{"formula": "amorphous carbon-doped silicon oxide (SiCOH) with a methyl/Si molar ratio of two thirds (represented by Si27C18O45H54)", "case": "reaction Si-O + H2 → Si-H + H-O of one molecule with one Si-O bond, TS, one typical site with d(Si–O) = 1.64 Å and ∠Si–O–Si = 138° before reaction, attacked Si bound to 3 O + 1 C, leaving O to 2 Si", "xc": "r2SCAN+rVV10", "remark": "the glass is a bond-switching model", "partial-Hessian imaginary frequency (remaining host atoms fixed) [cm⁻¹]": 596, "Si···O separation of the attacked centre and the leaving atom [angstrom]": 1.90, "distance between the attacked Si and the attacking H of the molecule [angstrom]": 1.67, "r(attacking H···transferred H) [angstrom]": 1.24, "separation between the departing oxygen and the hydrogen being transferred [angstrom]": 1.06}
{"formula": "Pt2Si", "sg": "I4/mmm", "xc": "LAK", "remark": "not checked against measurements", "resistivity–mean free path product for transport along a, constant-λ approximation [×10⁻¹⁶ Ω m²]": 17.1, "ρ₀λ product along c (constant mean free path approximation) [×10⁻¹⁶ Ω m²]": 6.29, "direction-averaged ρ₀λ product (constant mean free path approximation) [×10⁻¹⁶ Ω m²]": 10.9}
{"formula": "isolated neutral Sc–Y atom pair", "case": "lowest electronic state found, classical scattering, repulsive part of the potential, vs. center-of-mass energy", "xc": "scalar-relativistic LDA", "remark": "not checked against measurements", "MTCS at 100 eV [Å²]": 4.08, "MTCS at 300 eV [Å²]": 2.49, "MTCS at 1000 eV [Å²]": 1.28, "MTCS at 3000 eV [Å²]": 0.622}
{"formula": "gas-phase dissociative ionization e⁻ + n-Si4H10 → SiH3SiHSiH2SiH3 + H⁺ + 2 e⁻", "case": "parent molecule: tetrasilane", "xc": "PBE0-D3(BJ)//ωB97X-D3(BJ)", "remark": "not checked against measurements", "thermodynamic threshold (T = 0 K) [eV]": 17.09}
{"formula": "bare tungsten(110)", "case": "reaction Hf(NMe2)4 → C8H23HfN4* + H* (by C-H scission; Hf(NMe2)4 = tetrakis(dimethylamido)hafnium) at a full inhibitor layer of ethanol (bound by EtOH → C2H5O* + ½ H2; 6.7 per nm²), less one molecule per cell,, surface cell area 1.48 nm²", "xc": "optB88-vdW//r2SCAN+rVV10", "remark": "not checked against measurements; the reference layer relaxed to a lower form", "energy of the transition state with respect to the separated reactants [eV]": 0.61, "ΔE_TS, inhibited minus uninhibited surface, each at its best site [eV]": 3.53, "final-state energy with products adsorbed, relative to reactants at infinite separation [eV]": 0.58}
{"formula": "GaN(0001) surface with 3/4 ML NH2 and 1/4 ML NH3 atop Ga, after substitution of F for 1.0 NH2 per nm²", "case": "1.05 nm² supercell", "xc": "r2SCAN+rVV10", "remark": "from a provisional projection; the polar slab has an unscreened field", "back-bond strength as mean ICOHP before modification, Ga–N bonds that stay intact at surface Ga bonding to 1 added F [eV]": -5.63, "final-state average ICOHP of the unbroken back bonds to N of surface Ga atoms having 1 added F neighbors [eV]": -5.98}
{"formula": "an isolated pair of neutral Ga and Ag atoms", "case": "lowest electronic state found, head-on collision, by centre-of-mass energy", "xc": "scalar-relativistic r2SCAN", "remark": "not checked against measurements", "distance of closest approach at 1000 eV [angstrom]": 0.625, "distance of closest approach at 3000 eV [angstrom]": 0.4527}
{"formula": "cubic BN", "sg": "F-43m, No. 216", "case": "B_i center, charge 0, spin 1/2, about C2v symmetry, nucleus: B with 1 N at 1.28 Å and 2 B at 1.55 Å, part of the defect, 1.28 Å from the atom with the most spin", "xc": "r2SCAN on HSE06 geometries", "¹¹B quadrupolar coupling constant C_Q [MHz]": 6.60, "atomic spin population (Voronoi partitioning) [electrons]": 0.094}
{"formula": "Pt_4 on clean monoclinic HfO2(-111)", "case": "lowest-energy isomer identified, without surface reaction", "xc": "r2SCAN+rVV10", "remark": "this method missed its lab check", "E_f/atom, referenced to the bulk metal [eV]": 1.69, "average binding energy per atom of the supported cluster, free-atom reference (positive = bound) [eV]": 4.42, "dissociation energy into adsorbed 2-atom and 2-atom clusters [eV]": 2.16}
{"formula": "α-Al2O3", "case": "(Mg_Al + V_Al) complex, charge -1, spin 1/2, about C1 symmetry, nucleus: Al with 6 O at 1.82 to 2.03 Å, 1.86 Å from the atom with the most spin", "xc": "HSE06", "remark": "the ground state is unsure; the isotropic part lacks core polarization", "²⁷Al principal hyperfine constant A_ii (smallest in magnitude) [MHz]": -16.2, "intermediate-magnitude principal value of the ²⁷Al hyperfine tensor [MHz]": -20.0, "aluminum-27 A-tensor principal value with the largest magnitude [MHz]": -20.2}
{"formula": "TiO2 (amorphous)", "case": "reaction Ti-O + H2 → Ti-H + H-O of one molecule with one Ti-O bond, site-averaged over 3 representative bonds", "xc": "r2SCAN on r2SCAN+rVV10 geometries", "remark": "the same calculation in r2SCAN+rVV10 missed its lab check on reaction energies; a learned potential made the glass; the search is unsure in glasses with a metal; reducing the cations instead may be far more favourable; at some sites the attacked bond doesn't fully break; at some sites it includes a lasting rearrangement of the glass", "E(product) − E(empty glass) − E(free molecule) [eV]": 1.68}
{"formula": "amorphous In-Ga oxide (In:Ga = 1:5)", "case": "Ga atom (bonded to 5 O; 3.91 Å from the defect) at an O vacancy holding one H (charge +1; as H on metal; the missing O was bonded to 3 Ga; nearest metals Ga at 1.8 Å, Ga at 1.8 Å, Ga at 2.2 Å, Ga at 3.5 Å and Ga at 3.9 Å)", "xc": "LAK on r2SCAN geometries", "remark": "such values missed their lab check; a learned potential made the glass", "⁷¹Ga quadrupolar coupling constant C_Q [MHz]": -9.8}
{"formula": "aqueous conversion of [ScF(OH)(H2O)4]⁺ (octahedral, singlet) to [ScF(OH)(H2O)5]⁺ (pentagonal bipyramidal, singlet)", "case": "liquid water as the balancing species", "xc": "LC-ωPBE-D3(BJ)/SMD//B3LYP-D4 with no outer waters", "remark": "not checked against measurements", "ΔG° at 25 °C [kJ/mol]": 26.5}
{"formula": "In_Se defect in a free-standing 2H-MoSe2 monolayer", "xc": "HSE06", "remark": "such sites, shapes and spins missed their lab check", "total spin magnetisation (q = +1) [Bohr magnetons]": 0.0, "shortest In–Mo interatomic distance at charge +1 [angstrom]": 3.59, "Bader charge on In (q = +1) [e]": 0.59, "shortest In–Mo interatomic distance at charge 0 [angstrom]": 3.38, "Bader charge on In (q = 0) [e]": 0.51, "total spin magnetisation (q = -1) [Bohr magnetons]": 2}
{"formula": "the aqueous cleavage of the Si-N bond of Si(NHSiH3)2(OH)-NHSiH3 (a cluster model of silicon nitride) by NH2OH (by its O)", "case": "3 further explicit waters, etchant at 1 mol/L, associative path", "xc": "r2SCAN-D4/SMD//B3LYP-D4", "remark": "this method missed its lab check; the change with temperature is unreliable; ωB97M-V's Si-N barriers are far below those from measured etch rates", "log10(k_Eyring/s⁻¹) per bond at 80 °C with 1 mol/L etchant": 3.5}
{"formula": "I⁻ + HfI2⁺ ion-pair channel of gas-phase HfI3 under electron impact", "xc": "r2SCAN-D4//ωB97X-D3(BJ)", "remark": "not checked against measurements", "thermodynamic threshold (T = 0 K) [eV]": 7.96}
{"formula": "one Mo atom on free-standing monolayer 1H-MoS2 with a 21.8° tilt boundary of pentagons and heptagons, with Mo-Mo bonds", "case": "at the site where it adsorbs", "xc": "r2SCAN+rVV10", "atoms-in-molecules (AIM) charge on Mo [e]": 0.68, "local magnetic moment on the Mo atom from Hirshfeld partitioning [Bohr magnetons]": 0.62, "total magnetic moment [Bohr magnetons]": 0, "shortest molybdenum–sulfur distance [angstrom]": 2.36, "nearest-neighbor Mo-Mo distance [angstrom]": 2.44}
{"formula": "aqueous reaction of HF with NbO(OH)2-NHNbO(OH)2 (a model cluster for the oxidised surface of niobium nitride) that breaks the Nb–N bond", "case": "with 3 extra explicit water molecules and 1 M etchant, route where the new group first attaches to the metal", "xc": "PBE0-D3(BJ)/SMD//B3LYP-D4", "remark": "this method missed its lab check; in ωB97M-V/SMD it lies below a neighboring minimum, so is no barrier from that side; the vibrations don't confirm a saddle; includes the metal's uptake of water; the metal may hold too few waters; forms with a further bridge, which can be much lower, were left out", "first transition-state free energy with respect to infinitely separated reactants (niobium–fluorine bond formation and hydrogen transfer, 25 °C) [kJ/mol]": -31.4}
{"formula": "gas-phase reaction [GaI3]2 → 2 GaI3", "xc": "a collision-limit estimate on ωB97M-V//PBE0-D3(BJ)", "remark": "not checked against measurements", "upper-limit estimate of log10(k_∞ / s⁻¹) at T = 200 °C": 10.8, "upper-limit estimate of log10(k_∞ / s⁻¹) at T = 300 °C": 12.3}
{"formula": "amorphous multicomponent oxide with In, Ga and Zn cations in a mole ratio of 3:1:2", "case": "O atom (bonded to 3 In and 1 Zn at 2.00 to 2.33 Å), no defects, quench #1", "xc": "r2SCAN with semicore states", "remark": "such values missed their lab check; a learned potential made the glass; the sign means little, as η is near 1", "electric quadrupole coupling constant C_Q of the O-17 nucleus [MHz]": -2.58}
{"formula": "rhombohedral ZnInGaO4", "sg": "R3m, No. 160", "case": "F_i center", "xc": "DD-RSH-CAM", "distance between F and its nearest neighbor In in the +1 charge state [angstrom]": 2.12, "distance between F and its nearest neighbor O in the 0 charge state [angstrom]": 2.06, "distance between F and its nearest neighbor Ga in the -1 charge state [angstrom]": 1.93}
{"formula": "monoclinic (P21/c) Hf0.5Zr0.5O2", "case": "clamped to the polar phase's (011) plane at -2% biaxial strain, in its own lowest orientation, one quasi-random Hf16Zr16O64 cell", "xc": "r2SCAN+rVV10", "average Born effective charge of Hf [e]": 5.21, "average Born effective charge of Zr [e]": 5.28, "average Born effective charge of O [e]": -2.62}
{"formula": "cassiterite (SnO2)", "case": "Al_Sn center, charge 0, spin 1/2, about C2v symmetry, nucleus: Al with 6 O at 1.85 to 2.12 Å, part of the defect, 2.12 Å from the atom with the most spin", "xc": "DD-PBE0 on HSE06 geometries", "aluminum-27 nuclear quadrupole coupling eQV_zz/h [MHz]": -3.32, "atomic spin population (Voronoi partitioning) [electrons]": -0.007}
{"formula": "reaction RhCl(CO)2(g) → Rh(s) + 1/2 Cl2(g) + 2 CO(g)", "xc": "CCSD(T) with measured sublimation enthalpies", "ΔH(298 K) of reaction [eV]": 0.54}
{"formula": "gas-phase fragmentation of the InF3(C2H4)⁻ anion to F⁻ and neutral InF2(C2H4)", "xc": "ωB97M-V//ωB97X-D3(BJ)", "remark": "not checked against measurements", "dissociation energy at 0 K [eV]": 3.20}
{"formula": "first intermediate in the aqueous cleavage of the Si-Si bond of SiH(SiH3)(OH)-SiH3 (a cluster model of silicon) by F⁻", "case": "3 further explicit waters, etchant at 1 mol/L, associative path; at this point: adduct", "xc": "B3LYP-D4/C-PCM", "Si–Si distance to the leaving group [angstrom]": 2.355, "interatomic distance between Si and F in the new bond [angstrom]": 1.935, "∠(new ligand–central atom–leaving group) [degrees]": 83}
{"formula": "cyclic adsorbate cyclo[CCCH2CHCCCH2CH] on an Ir(111) slab", "xc": "optB88-vdW//rev-vdW-DF2", "remark": "the same calculation in rev-vdW-DF2 missed its lab check", "ΔE_form (ref. CH4(g) and H2(g)) [eV]": 7.78}
{"formula": "2H-MoS2", "sg": "P63/mmc", "case": "interstitial W", "xc": "r2SCAN+rVV10", "remark": "the spin is unsure; a lower state may be missing", "no. of unpaired electrons for defect charge +3": 3, "no. of unpaired electrons for defect charge -2": 2, "W site-projected magnetic moment inside the PAW augmentation sphere, defect charge +3 [Bohr magnetons]": 2.28, "W site-projected magnetic moment inside the PAW augmentation sphere, defect charge -2 [Bohr magnetons]": 0.76}
{"formula": "the gas-phase dissociation nPrOH → CH2CH2OH + CH3", "case": "parent molecule: 1-propanol", "xc": "PBE0-D3(BJ)//ωB97X-D3(BJ)", "remark": "not checked against measurements", "dissociation energy at 0 K [eV]": 3.69}
{"formula": "clean Si(001)-2×1", "case": "band of the symmetric C-H stretch of CH3 bonded to Si (one mode per cell) at the reacting site after the step SiH3CH3(g) → SiH2CH3* + H* (at neighbouring atoms of two dimers in one row (bare Si and bare Ge)), 2.4 nm² cell", "xc": "r2SCAN+rVV10", "remark": "the product may have lower forms", "mean length of the bonds involved in the stretch [angstrom]": 1.094, "Cartesian interatomic force constant along the bond [eV/Å²]": 30.1}
{"formula": "hexagonal AlN", "sg": "P63mc, No. 186", "case": "IDB* inversion domain boundary on (10-10), 2% biaxial compressive strain in the plane, periodic repeat of 30 Å", "xc": "TASK on r2SCAN geometries", "remark": "not checked against measurements", "computed decrease in band gap [eV]": 0.079, "valence band maximum relative to that of the perfect crystal [eV]": 0.063, "conduction band offset relative to the perfect crystal (positive upward) [eV]": -0.016}
{"formula": "clean p(2×2)-reconstructed Si0.5Ge0.5(100) surface with asymmetric dimers", "case": "Si atom (in Cl2HSi; bonded to H and 2 Cl, and to Ge of the surface) of reacted SiHCl3 (split into Cl2HSi (on Ge) and Cl (on Si)), adsorbed at an areal density of 0.82/nm²", "xc": "HSE06 ΔSCF on r2SCAN+rVV10 geometries", "remark": "its lab check passed, but had no case like this; one random arrangement of the alloy; other products may be lower", "Si 2p3/2 BE (vs. E_vac of the adsorbate-free surface, one-point calibration to experiment) [eV]": 106.74, "ΔE_B(Si 2p3/2) relative to the substrate line [eV]": 2.51}